First-principles data

HfZrAs2S2 in Imm2 by r2SCAN => ratio of absorption cross-section to particle volume for a small sphere suspended in water at wavelengths of 400 to 700 nm 8.9 μm²/μm³, ratio of absorption cross-section to particle volume for a small sphere suspended in water at wavelengths of 700 to 1350 nm 5.1 μm²/μm³